According to GGA-PBE, ordered In₀.₅Al₁.₅O₃ (space group Cm) has a conduction-band effective mass of 0.34 m0.
At the PET-OMat-S (machine-learned potential) level, Nb3Al8 (space group C2/m) shows a bulk modulus B of 126 GPa.